uncovered (100) face of Si$_{0.5}$Ge$_{0.5}$, reconstructed into asymmetric dimers with primitive (2×2) periodicity, Cl atom (in Cl3Ti; bonded to Ti) of reacted TiCl4 (split into Cl3Ti (on Ge and Si) and Cl (on Si)), adsorption density 0.82 nm⁻²; r²SCAN ΔSCF on r²SCAN+rVV10 geometries (remark: not checked against measurements; one random arrangement of the alloy; other products may be lower); initial-state part of the Cl 2p3/2 shift (relative to Cl bonded to Ti in gaseous TiCl4): -0.50 eV